crystal; space group; system; functional; remark; result
reaction Si3H8* → SiH3SiH2* + SiH3* on Si-terminated IrSi(011) (axes b < a < c) precovered with 2.5 CH2CHCH2 per nm²; -; periodic surface cell of 1.57 square nanometres; harmonic transition-state theory on optB88-vdW//rev-vdW-DF2; "the same calculation in rev-vdW-DF2 missed its lab check on clean surfaces' barriers; the layer rearranges into a higher form than its reference, and a lower one may exist; the path may rise further; only an estimate, as no saddle converged; further bonds break past the saddle"; "log10 of the backward rate constant in site⁻¹ s⁻¹ at 300 °C and unit coverages -18.1; log10 of the probability of reaction per impinging gas molecule at 300 °C, provided the layer does not block it -9.4"
trinickel silicide; #221; Cd interstitial migration; DFT-r2SCAN; not checked against measurements; "activation energy for migration in three dimensions 2.03 eV; solution energy at the highest saddle point, relative to bulk Cd 7.42 eV"
zinc blende indium phosphide; #216; substitutional Tc impurity at the In site, charge 0, atom: P with 1 Tc at 2.30 Å and 3 In at 2.60 Å, 2.3 Å from the defect; HSE06 ΔSCF on r²SCAN geometries; "such values missed their lab check, which had only other elements; one k-point can split like atoms by about 0.3 eV"; P 2p XPS chemical shift relative to the defect-free host 0.11 eV
amorphous In-Ga-Zn oxide (In:Ga:Zn = 2:3:1); -; O atom (bonded to 2 In and 2 Ga at 1.87 to 2.18 Å), defect-free, quenched sample 4; HSE06 on r²SCAN geometries; "such values missed their lab check; a learned potential made the glass"; ¹⁷O C_Q 2.20 MHz
regular Si-Si bond with added N near the interface of SiO₂ on Si(001); -; at a depth of 0.2 Å in amorphous SiO₂ from interface 2; DFT-r2SCAN; "one site in one model; one charge is only metastable; its rebonding leaves an atom further out short of a bond; the same calculation in HSE06 missed its lab check"; trap energy E_T − E_V for the 0/-1 transition, referenced to the Si valence band 0.79 eV
head-to-tail 90° (101) domain wall in tetragonal PbTiO₃ containing a substitutional N_O defect; -; defect of charge -1 located at (0.5, 0, 0.5) in the paraelectric parent cell, one per 89 Å² of wall area; r²SCAN on r²SCAN+rVV10 geometries; "not checked against measurements; a lower bound"; domain-wall motion barrier without the defect, for the same wall area 0.047 eV
(0001) surface of LaF₃; -; ligand transfer F* + SiHCl3 → Cl* + SiHFCl2, which hands Cl to a top La atom (originally bonded to 9 F), in-plane supercell area: 1.33 nm2; RPBE//r²SCAN+rVV10; "not checked against measurements; other bonds change too"; "adsorption energy before reaction (negative if bound) 0.52 eV; reaction energy from the separated reactants to the separated products -0.38 eV; reaction energy with products still adsorbed, relative to the separated reactants 0.05 eV; desorption energy of the gaseous reaction product -0.43 eV"
non-crystalline In–Ga–Zn oxide with [In]:[Ga]:[Zn] = 2:1:2; -; "Zn atom (bonded to 4 O; 3.60 Å from the defect) at an O vacancy holding one H (charge -1; as H on metal; the missing O was bonded to 2 In and 1 Ga; nearest metals Ga at 1.6 Å, In at 1.6 Å, In at 2.8 Å, Ga at 3.2 Å and Zn at 3.5 Å)"; DFT-r2SCAN; "such values missed their lab check; a learned potential made the glass; it may ionize in a larger cell; metals trap two of the electrons, and in HSE06 such forms are almost never as stable as charge +1"; "⁶⁷Zn NMR quadrupolar coupling parameter C_Q -19.6 MHz; asymmetry η_Q of the quadrupole coupling tensor 0.78"
Hf₀.₅Zr₀.₅O₂ (polar orthorhombic Pca2₁) doped with Mg on 6.25% of the cation sublattice and charge-balanced by vacancies on 3.12% of O sites; -; on a (001) polar-phase template at 0% epitaxial strain, in its own energetically favored orientation, one Hf₁₅Zr₁₅Mg₂O₆₂ quasirandom configuration; r²SCAN+rVV10; -; "average effective coordination number of Mg 5.1; mean bond length around Mg 2.075 Å; average effective coordination number of Hf 6.6; mean bond length around Hf 2.123 Å; average effective coordination number of Zr 6.6; mean bond length around Zr 2.141 Å"
vacant O site in amorphous InGaZnO₄ (270 K/ps quench); -; 168-atom model no. 8; DD-PBE0 + transition-state theory with r²SCAN prefactors; "a learned potential made the glass; not checked against measurements; corrected for the glass's own relaxation"; "lg(D / cm² s⁻¹) at 100 °C, Fermi level at E_C, with trapping at charge 0 -27.8; lg(D / cm² s⁻¹) at 200 °C, Fermi level at E_C, with trapping at charge 0 -22.1; lg(D / cm² s⁻¹) at 300 °C, Fermi level at E_C, with trapping at charge 0 -18.4; lg(D / cm² s⁻¹) at 400 °C, Fermi level at E_C, with trapping at charge 0 -15.8"
chlorinated α-Al₂O₃(0001) (5.1 terminal Cl/nm², 5.1 bridging OH/nm²); -; "surface Al atom (bonded to 3 O, and to N of the adsorbate; 2.2 Å below the adsorbate-free surface's top heavy atom) beside the adsorbed product of the step O-H* + SiH(NMe2)3 → O-SiH(NMe2)2* + HNMe2, θ = 0.73 nm⁻²"; HSE06 ΔSCF on r²SCAN+rVV10 geometries; "its lab check passed, but had no case like this; its calibration, in a metal, may not carry over; the product may have lower forms"; Al 2p3/2 binding energy (referenced to the vacuum level of the adsorbate-free surface, calibrated to one measured line) 81.27 eV
Al₄Sb₃As; #215; substitutional H impurity at the As site, ordered alloy; DD-RSH-CAM; spin-orbit coupling matters here, and is left out; "(2+/0) charge transition level above the VBM 0.54 eV; (2+/0) charge transition level below the CBM 0.93 eV"
*Mo(NH₂)(CO)₄ → *Mo(CO)₄ + *NH₂ on β-Mo₂N(001) (Mo/N-terminated); -; -; rev-vdW-DF2; -; "r(Mo···N) of the scissile bond in the transition structure 3.32 Å; magnitude of the TS imaginary frequency with the slab atoms held fixed 145 cm⁻¹; net QTAIM charge on the adsorbate in the transition state -1.98 e; ZPE difference between transition state and initial state -0.06 eV"
first transition state encountered when aqueous F⁻ breaks the Ti-O bond of Ti(OH)₃-OTi(OH)₃ (a cluster representing TiO₂); -; "2 further explicit waters, etchant at 1 mol/L, a path on which the metal first binds the new group; at this point: Ti-F forms"; ωB97M-V/SMD//B3LYP-D4; -; "WBI of the Ti–O bond to the leaving group 0.92; IAO charge on the central Ti atom 1.50 e; net atomic charge of the leaving O from IAO population analysis -0.78 e; Ti-F Wiberg bond order (forming bond) 0.09"
a-Hf₂Si₂O₅N₂; -; reaction Si-O + NH3 → Si-NH2 + H-O of one molecule with one Si-O bond, at one 1.61 Å bond picked for a low product, with the attacked Si bonded to 3 O and 1 N, and the leaving O to 1 Si and 1 Hf at an angle of 97° to the bond; transition-state theory on r²SCAN+rVV10; "not checked against measurements; a learned potential made the glass; other bonds change too; may be several orders of magnitude too high; the search is unsure in glasses with a metal; the highest of 2 saddles; no tunnelling or back reaction"; common logarithm of the rate per bond in s⁻¹ at sorption equilibrium with 1 bar of gas at 25 °C -13.8
reaction Ru(CH2CHCH2)2(cod)* + O* → Ru(cyclo[CCH2CH2CHCHCH2CH2CH])(CH2CHCH2)2* + OH* on Ru(0001) precovered with 7.5 O per nm²; -; 1.59 nm² cell, cod: 1,5-cyclooctadiene; RPBE//rev-vdW-DF2; the barrier may be too high, as the path starts above the reactants' lowest state; E_act vs. separately adsorbed reactants 2.72 eV
hexagonal lanthanum oxide; -; N–Si defect pair (N_O–Si_La), charge -2, at a 6-fold site of O, C1 but nearly Cs symmetry, local vibrational mode: the highest of 3, mainly a stretch of Si-N; RPBE at r²SCAN's lattice; its lab check passed, but had no case like this; ν_harm 636 cm⁻¹
CH2CCH2 adsorbed on Hf/N-terminated HfN(100); -; -; detailed balance with unit sticking on RPBE//rev-vdW-DF2; the same calculation in rev-vdW-DF2 missed its lab check on binding energies; "log10 k_des (s⁻¹) at 200 °C 4.3; log10 k_des (s⁻¹) at 300 °C 6.6; log10 k_des (s⁻¹) at 400 °C 8.1"
the reaction Mo((CH3)3CN)2(N(CH3)2)2* → Mo(CH3C(CH2)(CH3)N)((CH3)3CN)(N(CH3)2)2* + H* on Mo(110) precovered with 2.3 (CH3)3CN per nm²; -; 1.75 nm² cell; harmonic transition-state theory on rev-vdW-DF2; "this method missed its lab check on clean surfaces' barriers; may be too fast, as any rise to the separated fragments isn't counted"; "log10 of the rate constant of the forward reaction in s⁻¹ at 200 °C 7.5; log10 of the rate constant of the forward reaction in s⁻¹ at 300 °C 8.6; log10 of the rate constant of the forward reaction in s⁻¹ at 400 °C 9.3"
Si₂H₆(a) → SiH₃SiH₂(a) + H(a) on Si-terminated t-WSi₂(112) predosed to a coverage of 12.9 O atoms/nm²; -; periodic surface cell of 1.24 square nanometres; RPBE//rev-vdW-DF2; "the surface itself rearranges; may include a further rebuilding of the surface; the reactant is unbound in this method, so this means little"; forward activation barrier from the adsorbed reactant 1.30 eV
bare TiN(100); -; "C atom (in C2H6N; bonded to 3 H and N; one of 2 alike) of the adsorbed product of the step Zr(NMe2)4 → Zr(NMe2)3* + NMe2*, coverage 0.86 per nm²"; r²SCAN+rVV10; "the program warned about the relaxation's electronic state; the product may have lower forms"; "min. C-H bond distance 1.09 Å; length of the longest carbon–hydrogen bond 1.11 Å; bonded C–N distance 1.44 Å; height relative to the topmost heavy atom of the surface before adsorption 3.0 Å"
monoclinic zirconia; #14; Ga–Ta defect pair (Ga_Zr–Ta_Zr), charge +1, spin 1/2, about C1 symmetry, nucleus: O with 1 Ga at 2.15 Å and 2 Zr at 2.27 to 2.30 Å, with the most spin; PBEsol on HSE06 geometries; a lower, rearranged state exists; "isotropic part of the ¹⁷O hyperfine tensor -22.7 MHz; ¹⁷O dipolar hyperfine coupling T (A∥ = a_iso + 2T) -88.1 MHz; ¹⁷O NQCC -8.52 MHz; local spin population from Voronoi analysis 0.613 electrons"
Hf-doped MgZnO₂ (Pmc2₁), 6.25% Hf_Mg, 1.3×10²¹ cm⁻³; -; ordered alloy, neutral dopants in a periodic supercell, undoped r2SCAN lattice parameters, without SOC; LAK on r²SCAN geometries; the same calculation in HSE06 missed its lab check; "m*_opt along a (rigid-band model of the undoped host at the same electron density) 0.587 m0; optical (conductivity) effective mass of electrons in the b direction (undoped host, RBA, same carrier density) 0.606 m0; optical effective mass for E ∥ c (pure host, rigid bands, equal electron count) 0.596 m0"
Pca2₁ HfO₂ with Sr on 6.25% and Ta on 12.5% of the cation sites; -; σ = 0, Hf₂₆Ta₄Sr₂O₆₄ SQS (one configuration), monodomain, direction 1 = longest axis, direction 3 = +P defined from the fluorite structure; r²SCAN+rVV10; -; "frozen-ion piezoelectric constant e33 0.59 C/m²; piezoelectric tensor component e33, internal-displacement contribution -1.77 C/m²; C33 (clamped-ion) 452 GPa"
zinc-blende-phase Al₀.₆₇Sc₀.₃₃N alloyed with P on 2.08% of the anion sublattice; -; zero stress, one Al₃₂Sc₁₆PN₄₇ special quasirandom structure (SQS); DFT-PBEsol; not checked against measurements; ΔE relative to wurtzite 100.2 meV per formula unit
rutile tin dioxide; #136; substitutional Cr impurity at the Sn site, charge -1, spin 3/2, about D2h symmetry, nucleus: O with 1 Cr at 2.02 Å and 2 Sn at 2.04 Å, 2.02 Å from the atom with the most spin, mean of 2 alike; r²SCAN on HSE06 geometries; in a test radical the isotropic part was over 25% off the all-electron value; "isotropic part of the ¹⁷O hyperfine tensor 2.02 MHz; ¹⁷O dipolar hyperfine coupling T (A∥ = a_iso + 2T) -0.92 MHz"
2H-aluminum nitride; -; Mg–Y defect pair (Mg_Al–Y_Al), charge 0, spin 1/2, about Cs symmetry, nucleus: N with 3 Al at 1.85 to 1.88 Å and 1 Y at 2.14 Å, 3.7 Å from the atom with the most spin, mean of 2 alike; DFT-HSE06; -; "¹⁴N Fermi contact hyperfine constant 0.70 MHz; dipolar hyperfine coupling T of ¹⁴N (A∥ = A_iso + 2T) 1.16 MHz; ¹⁴N NQCC -1.05 MHz; asymmetry of the EFG tensor 0.06; local spin population from Voronoi analysis 0.021 electrons; atomic s spin population ρ_s (PAW sphere) 0.001 electrons"
β-Si3N4(0001) with 6.0 NH2 and 6.0 NH per nm²; -; band of the symmetric Ru-C stretch of C bonded to O and Ru (one mode per cell) at the reacting site after the step Ru(chd)(CO)3 → Ru(chd)(CO)2* + CO (chd = 1,3-cyclohexadiene), 1.5 nm² cell; DFT-PBEsol; "not checked against measurements; the product may have lower forms; less sure, as it couples to atoms that were held"; infrared intensity I_⊥ (per cell, field perpendicular to the surface plane) 0.0 km/mol
gas-phase ion-pair formation e⁻ + BMe2(Me-amd) → BMe(Me-amd)⁺ + CH3⁻ + e⁻; -; Me-amd: N,N'-dimethylacetamidinato; ωB97M-V//ωB97X-D3(BJ); not checked against measurements; thermochemical threshold at 0 K 8.39 eV
amorphous SiO2 with 4.1 OH per nm²; -; "band of the Si-O stretch of OH bonded to Si (the 3rd highest in wavenumber of 3 such; 2 modes per cell) at the reacting site after the step O-SiHCl2* + H2O → O-SiHCl(OH)* + HCl (earlier: SiHCl3 binds at O-H and loses Cl as HCl), 1.5 nm² cell"; r²SCAN+rVV10; "such values missed their lab check in r2SCAN+rVV10; one small patch, and a learned potential made the glass; the product may have lower forms"; intensity-weighted band centre (harmonic) 921 cm⁻¹
solid Os(C9H5F3N3)2(CO)2 (C9H5F3N3 has SMILES FC(F)(F)c1cc(-c2ccccn2)[n-]n1); -; molecular crystal, space group P2/c, 4 formula units per primitive cell, an ordered model of a disordered crystal; rev-vdW-DF2; "this method missed its lab check on differences between like compounds; probably too high, as the crystal has no thermal expansion or disorder; a very soft mode may overstate the entropy and pressure"; ΔS_subl (T = 298 K, P = 1 bar) 252 J/(mol K)
amorphous indium-zinc oxide (1:5 In:Zn); -; "O atom (bonded to 1 In and 3 Zn; 3.64 Å from the defect) at interstitial H (charge -1; as a hydroxyl; nearest metals Zn at 2.4 Å, Zn at 2.5 Å, Zn at 2.7 Å, Zn at 2.8 Å and In at 2.8 Å)"; DFT-r2SCAN; "not checked against measurements; a learned potential made the glass; it may ionize in a larger cell; metals trap two of the electrons, and in HSE06 such forms are almost never as stable as charge +1; includes a lasting rearrangement of the glass; without the cell's charged background, about 0.2 eV higher per unit of positive charge; with the core hole its sign may differ"; "initial-state O 1s core-level shift (CLS) from the mean O binding energy in the defect-free film -0.28 eV; initial-state ΔBE(O 1s) vs. the same atom without the defect 0.13 eV"